Computed values

We ran r2SCAN+rVV10 with HSE06 band edges on P substituting for Se in CsGaSe₃ in P2₁/c (Wyckoff position 4e (0.05, 0.68, 0.86), at the chemical potential limit most favorable to the defect) and found that its formation energy with Fermi level at valence band top (charge +1) is 1.08 eV, its formation energy with Fermi level at valence band top (charge 0) is 1.82 eV and its formation energy with Fermi level at valence band top (charge -1) is 2.66 eV.
We ran r2SCAN on La₂CrN₄ in Pnma and found that its volume is 14.6 Å³ per atom.
We ran r2SCAN+rVV10 with HSE06 band edges on the Sr vacancy in Sr₃Si₂As₄ in C2/c (Wyck. 4e, frac. coords [0, 0.06, 0.25]) (remark: further charges may be stable) and found that its transition level above valence band (+1/0) is 0.16 eV, its transition level below conduction band (+1/0) is 1.33 eV, its transition level above valence band (0/-2) is 0.30 eV and its transition level below conduction band (0/-2) is 1.19 eV.
When a Ba₂Si(101) slab in Pnma (Ba-terminated, with Si beneath, from the bulk band edges) is calculated with HSE06, the electron affinity is 1.99 eV.